Computed values

compound; system; method; remark; ground-state intrinsic atomic orbital (IAO) charge on the carbon atom [e]
SiO2 on a 4H-SiC(11-20) substrate; "C atom (bonded to 1 C at 1.57 Å and 3 Si at 1.93 to 1.95 Å; 1.7 Å from the defect's centre; 3.9 Å into the 4H-SiC from the interface) at a Si vacancy (charge +1; spin moment 1 μB; 5.3 Å into the 4H-SiC from the interface) in a stack"; HSE; "one small model of the interface; atoms move off their sites"; -0.74